DFT results

r2SCAN gives alpha-silver(II) sulfate in C2/c, no. 15 a hole effective mass at 4° from [10$\bar{1}$] of 1.7 m_0, a hole effective mass at 20° from [101] of 3.0 m_0 and an effective hole mass parallel to b of 3.2 m_0.